crystal, case, theory, remark, result
(101) face of α-cristobalite (SiO₂) bearing 4.9 single silanols (≡Si–OH) per square nanometre, "reaction B-O-H* + AlMe3 → B-O-AlMe2* + CH4 (next cycle's ligand exchange; following O-H* + BCl3 → O-BCl2* + HCl and then O-BCl2* + H2O → O-BCl(OH)* + HCl and then O-BCl(OH)* + H2O → O-B(OH)2* + HCl; the grafted B is bonded to one O of the surface), cell area 1.63 nm²", transition-state theory on HSE06-D3(BJ)//r2SCAN+rVV10, r2SCAN+rVV10 missed its lab check on barriers, "log10 of the rate of crossing the barrier in s⁻¹ (from the gas at 1 Torr, per free site, 200 °C) 4.8; log10 of the rate of crossing the barrier in s⁻¹ (from the gas at 1 Torr, per free site, 300 °C) 4.0; log10 of the rate of crossing the barrier in s⁻¹ (from the gas at 1 Torr, per free site, 400 °C) 3.4; log10 of the rate constant of crossing the barrier in s⁻¹ (from the adsorbed state, 100 °C) 5.0; log10 of the rate constant of crossing the barrier in s⁻¹ (from the adsorbed state, 200 °C) 6.7; log10 of the rate constant of crossing the barrier in s⁻¹ (from the adsorbed state, 300 °C) 7.9"
bare c(4×4)β-reconstructed AlAs(001) surface, "reaction Ga(CH3)3(g) → Ga(CH3)2* + CH3* (dissociative adsorption) at the two atoms of one dimer (bare As and bare As), the block's central dimer, A_cell = 1.28 nm²", transition-state theory on rev-vdW-DF2//r2SCAN+rVV10, r2SCAN+rVV10 missed its lab check on barriers; a lower path may exist, "log10 of the rate of crossing the barrier in s⁻¹ (from the gas at 1 Torr, per free site, 400 °C) -6.9; log10 of the rate of crossing the barrier in s⁻¹ (from the gas at 1 Torr, per free site, 550 °C) -5.6; log10 of the rate of crossing the barrier in s⁻¹ (from the gas at 1 Torr, per free site, 700 °C) -4.6; log10 of the rate constant of crossing the barrier in s⁻¹ (from the adsorbed state, 400 °C) 2.0; log10 of the rate constant of crossing the barrier in s⁻¹ (from the adsorbed state, 550 °C) 3.9; log10 of the rate constant of crossing the barrier in s⁻¹ (from the adsorbed state, 700 °C) 5.2"
(0001) face of beta-Si₃N₄ carrying 6.0 NH₂ and 6.0 NH groups per square nanometer, "etch step (*N)2(*NH)Si(CH3) + HCl(g) → (*N)2(*NH)SiCl + CH4(g) (HCl replacing CH3), cell area 1.50 nm²", transition-state theory on HSE06-D3(BJ)//r2SCAN+rVV10, r2SCAN+rVV10 missed its lab check on barriers; a higher saddle may lie on the way; the saddle may be that of another motion, "log10 of the rate of crossing the barrier in s⁻¹ (from the gas at 1 Torr, per free site, 250 °C) -7.0; log10 of the rate of crossing the barrier in s⁻¹ (from the gas at 1 Torr, per free site, 600 °C) -2.6"
"bare cubic TaN(100), distorted", "reaction H2 → H* + H* (dissociative adsorption), 1.54 nm² supercell", transition-state theory on RPBE//r2SCAN+rVV10, r2SCAN+rVV10 missed its lab check on barriers; its electronic state is in doubt; other bonds change too; the ideal slab's distortion is peculiar to this cell, "log10 of the rate of crossing the barrier in s⁻¹ (from the gas at 1 Torr, per free site, 100 °C) -3.7; log10 of the rate of crossing the barrier in s⁻¹ (from the gas at 1 Torr, per free site, 200 °C) -2.2; log10 of the rate of crossing the barrier in s⁻¹ (from the gas at 1 Torr, per free site, 300 °C) -1.2; log10 of the rate of crossing the barrier in s⁻¹ (from the gas at 1 Torr, per free site, 400 °C) -0.4"